First-principles data

According to LDA, stishovite (SiO2) (P42/mnm) has an energy relative to anatase of -99.32 meV per atom.